Crystal, Space group, Theory, Remark, Enthalpy of formation [eV/atom]
Al2Zn3Pd2, #12, HSE06, doubtful: it includes the strain energy of another functional's geometry, -0.6
ScAl2B3N6, P31m, vdW-DF3-opt2, -, -1.0